DFT results

| formula | symmetry | functional | result |
|---|---|---|---|
| BaIn2CrF8 | P-1 | r2SCAN+U | Cr 3d electron count per atom (filled states) 4.3; chromium 3d band centre (filled states only, valence band top at zero) -0.96 eV; F 2p electron count per atom (filled states) 5.6; fluorine 2p band centre (filled states only, valence band top at zero) -4.51 eV |
| La<sub>2</sub>Zn<sub>3</sub>InAl<sub>4</sub> | P-4m2 | r²SCAN | unscreened Drude ħω_p 3.78 eV; unscreened plasma energy (minimum over polarisation directions) 2.90 eV; energy of the lowest-lying plasmon 13.04 eV; solar absorptance of an opaque sample 40 %; T<sub>lum</sub> (film thickness 10 nm) 17 %; hyperbolic spectral bandwidth Δ(ħω) 0.00 eV |
| KCdCo<sub>2</sub>Br<sub>8</sub> | P1 | HSE | theoretical band gap 0.00 eV |
| V2WCr | Immm | r²SCAN | mean imaginary dielectric constant ε₂ due to interband transitions at wavelengths of 800 to 2500 nm 37 |
| Hf<sub>2</sub>SnN MAX phase | P6<sub>3</sub>/mmc | r²SCAN | Hf 5d electron count per atom (filled states) 2.9; occupied Hf 5d band centre relative to E<sub>F</sub> -3.41 eV; Sn 5s electron count per atom (filled states) 1.3; occupied Sn 5s band centre relative to E<sub>F</sub> -8.23 eV; Sn 5p electron count per atom (filled states) 2.7; occupied Sn 5p band centre relative to E<sub>F</sub> -3.91 eV |
| Rb<sub>2</sub>NiPdCl<sub>6</sub> | Fm-3m | r2SCAN+U | Rb 4p electron count per atom (filled states) 6.0; rubidium 4p band centre (filled states only, valence band top at zero) -9.05 eV; Ni 3d electron count per atom (filled states) 8.3; nickel 3d band centre (filled states only, valence band top at zero) -3.43 eV; Pd 4d electron count per atom (filled states) 8.6; palladium 4d band centre (filled states only, valence band top at zero) -2.16 eV |
| AgAlO<sub>2</sub> | R3m | r²SCAN | rate of change of the band gap with pressure 18.0 meV/GPa; theoretical hydrostatic deformation potential of the gap (dE_g/dlnV) -3.05 eV; theoretical logarithmic volume derivative of the minimum direct bandgap -4.93 eV; hydrostatic bulk modulus 170 GPa |
| SrMn3(AsO4)3 | Imma | r2SCAN+U shifted to the HSE06 gap | theoretical absorption threshold measured from the band-gap energy 0.01 eV; direct absorption edge (α = 10 μm⁻¹) 2.12 eV; theoretical maximum power conversion efficiency of a 0.5 μm thick solar cell from direct absorption 27.3 % |
| La2SiO4Te | Pbcm | r²SCAN | conduction-band effective mass along a 4.7 m_0; effective mass of electrons along the crystallographic b axis 5.1 m_0; conduction-band effective mass along c 5.3 m_0 |
| Zn4Te3Se | P-43m | r2SCAN+rVV10 | incompressibility 55 GPa |
| AuAsS<sub>4</sub> | P-1 | r2SCAN+rVV10 shifted to the HSE06 gap | refractive index at 589 nm in a direction 39° from the b axis 2.48; real part of the refractive index at 589 nm with the electric field 28° off the a axis 2.59; n at 589 nm along the indicatrix axis 39° from the crystallographic c axis 3.29 |
| Rh<sub>2</sub>Pt<sub>8</sub>Ag | C2/m | r²SCAN | Fermi-level DOS projected onto Rh 4d orbitals (per eV per Rh atom) 1.79; Fermi-level DOS projected onto Pt 5d orbitals (per eV per Pt atom) 1.17; Fermi-level DOS projected onto Ag 4d orbitals (per eV per Ag atom) 0.19 |
| Rh<sub>2</sub>IrPt<sub>2</sub> | Immm | r²SCAN | optical absorption per unit volume of a small spherical particle in water between 400 and 700 nm 7.4 μm²/μm³; optical absorption per unit volume of a small spherical particle in water between 700 and 1350 nm 1.4 μm²/μm³ |
| NaFeCl5 | C2/c | HSE | theoretical direct band gap 1.09 eV |
| Li4PaO5 | I4/m | HSE | theoretical spin-resolved band gap (one channel) 5.57 eV |
| Cd<sub>2</sub>Al<sub>2</sub>Se<sub>5</sub> | P2<sub>1</sub> | r2SCAN+rVV10 | average Bader volume of Cd 21.2 Å3; average Bader volume of Al 6.3 Å3; average Bader volume of Se 35.4 Å3 |
| CaSnO<sub>3</sub> | Imma | r²SCAN | splitting of the top two valence bands 0.12 eV |
| YCu5Zn7 | Imm2 | r²SCAN | average Bader charge of Y 1.69 e; average Bader charge of Cu -0.30 e; average Bader charge of Zn -0.02 e |
| YMg<sub>2</sub>Ge<sub>2</sub> | I4/mmm | r²SCAN | nearest-neighbour spacing d(Ge–Ge) 2.48 angstrom; Mg–Ge nearest-neighbor distance 2.71 angstrom; Y–Ge nearest-neighbor distance 3.23 angstrom |
| LiAgPbCl<sub>6</sub> | P-31c | r2SCAN+rVV10 | average Bader volume of Li 3.6 Å3; average Bader volume of Ag 18.6 Å3; average Bader volume of Pb 16.9 Å3; average Bader volume of Cl 28.8 Å3 |
| Sc<sub>2</sub>Pt<sub>4</sub>Al<sub>3</sub> | Cmce | r²SCAN | mean atomic volume 16.5 Å³ per atom |
| SrRu<sub>4</sub>Bi<sub>12</sub> | Im-3 | r2SCAN+rVV10 | N(E<sub>F</sub>) 0.76 per eV per atom |
| Li<sub>2</sub>PbUO<sub>6</sub> | R3 | r²SCAN | ΔE<sub>hull</sub> 40 meV atom⁻¹; atomisation energy per atom 5.14 eV atom⁻¹; mass density 7.58 g cm⁻³; ΔE<sub>f</sub> with SOC -2.294 eV atom⁻¹ |
| YbRh<sub>3</sub>B<sub>2</sub> | P6/mmm | r²SCAN | reflectivity (450 nm) 43 %; reflectivity (550 nm) 49 %; reflectivity (633 nm) 53 %; reflectivity (650 nm) 54 % |
| BaFe<sub>4</sub>InO<sub>7</sub> | P2<sub>1</sub> | r2SCAN+U | Fe–O nearest-neighbor distance 1.88 angstrom; In–O nearest-neighbor distance 2.16 angstrom; Ba–O nearest-neighbor distance 2.76 angstrom |
| α-Al<sub>2</sub>S<sub>3</sub> | - | r²SCAN | Al 3p electron count per atom (filled states) 1.6; S 3p electron count per atom (filled states) 4.7; sulfur 3p band centre (filled states only, valence band top at zero) -2.19 eV |
| LaPoI | Pmmn | r2SCAN+rVV10 | average Bader volume of La 24.2 Å3; average Bader volume of Po 53.0 Å3; average Bader volume of I 54.4 Å3 |
| Pt<sub>2</sub>Cu<sub>3</sub>Zn | Cmmm | r²SCAN | DOS at E<sub>F</sub> with SOC 0.32 per eV per atom; spin-orbit-corrected cohesive energy E<sub>coh</sub> 4.17 eV atom⁻¹ |
| Na<sub>4</sub>MgNi<sub>4</sub>O<sub>10</sub> | P1 | r2SCAN+U | Ni–O nearest-neighbor distance 1.84 angstrom; Mg–O nearest-neighbor distance 2.03 angstrom; Na–O nearest-neighbor distance 2.26 angstrom |
| La<sub>3</sub>Mg<sub>3</sub>IrPt<sub>2</sub> | P-62m | r²SCAN | average Bader charge of La 1.38 e; average Bader charge of Mg 1.38 e; average Bader charge of Ir -3.58 e; average Bader charge of Pt -2.35 e |
| Ba<sub>6</sub>AsP<sub>2</sub>Cl<sub>3</sub> | C2/m | r2SCAN+rVV10 | E<sub>form</sub> -2.01 eV atom⁻¹ |
| Mn<sub>2</sub>PdCuN | P4/mmm | r²SCAN | N(E<sub>F</sub>) 0.27 per eV per atom |